Computed values

SCAN+rVV10 run on Na2BaSrB2O6 (space group C2/m), C2/m order with 40% unlike pairs (remark: doubtful: it includes the strain energy of another functional's geometry) finished: energy relative to the Cm order = -0.355 meV/atom
DFT-LDA run on triclinic InAl4AsPSb3 (space group P1, no. 1), P1 ordering, 60% unlike pairs (remark: doubtful: it includes the strain energy of another functional's geometry) finished: energy relative to the Cm order = 0.371 meV/atom
M06-SX run on triclinic Y4N2STeSe (space group P-1, no. 2), P-1 ordering, 80% unlike pairs (remark: doubtful: it includes the strain energy of another functional's geometry) finished: energy relative to the Cm order = 0.538 meV/atom
SevenNet-0 (machine-learned potential) run on rhombohedral CaMgAg3AuIn2 (space group R3m, no. 160), R3m ordering, 17% unlike pairs (remark: doubtful: the cells may differ in a second way, such as a distortion that only some of them made, so their differences needn't come from the stated change) finished: energy relative to the Cm order = -10.39 meV/atom
PET-OMat-S (machine-learned potential) run on triclinic Si2S3Se (space group P-1, no. 2), P-1 ordering, 50% unlike pairs (remark: doubtful: it includes the strain energy of another functional's geometry) finished: energy relative to the Cm order = -0.311 meV/atom
DFT-LDA run on PtPdSe3S (space group C2/m), P-1 order with 46% unlike pairs (remark: doubtful: it includes the strain energy of another functional's geometry) finished: energy relative to the Cm order = -58.59 meV/atom
r2SCAN+D3(BJ) run on monoclinic Ga4SeS3 (space group Pm, no. 6) finished: energy relative to the Cm order = -0.077 meV/atom
HISS run on orthorhombic BaAg2SiS3Se (space group Cmc21, no. 36) (remark: doubtful: it includes the strain energy of another functional's geometry) finished: energy relative to the Cm order = -0.313 meV/atom
N12 run on monoclinic Ru2PdNiSiGe3 (space group Pm, no. 6) (remark: doubtful: it includes the strain energy of another functional's geometry) finished: energy relative to the Cm order = 1.665 meV/atom
DFT (PBEsol) run on triclinic ZrTi2Pt2NiGe3 (space group P1, no. 1), P1 ordering, 50% unlike pairs finished: energy relative to the Cm order = -2.181 meV/atom
RPA@r2SCAN run on monoclinic Ta3WB4 (space group Cm, no. 8), ordered variant in Imm2 finished: energy relative to the Cm order = -0.645 meV/atom
DFT (PBEsol) run on monoclinic W2AlInS8 (space group C2/m, no. 12), C2/m ordering, 0% unlike pairs finished: energy relative to the Cm order = 8.109 meV/atom
PET-OMat-S (machine-learned potential) run on triclinic Sn2GeTeSe3 (space group P1, no. 1), P1 ordering, 42% unlike pairs finished: energy relative to the Cm order = -2.488 meV/atom
LAK run on triclinic Ge2Bi2Te5 (space group P1, no. 1), P1 ordering, 44% unlike pairs (remark: doubtful: it includes the strain energy of another functional's geometry) finished: energy relative to the Cm order = 4.198 meV/atom
rev-vdW-DF2 run on triclinic Sb4O2S2TeSe (space group P-1, no. 2), P-1 ordering, 67% unlike pairs finished: energy relative to the Cm order = 1.424 meV/atom
HSE12s run on triclinic MgAgInSe2S (space group P1, no. 1), P1 ordering, 50% unlike pairs (remark: doubtful: it includes the strain energy of another functional's geometry) finished: energy relative to the Cm order = -12.20 meV/atom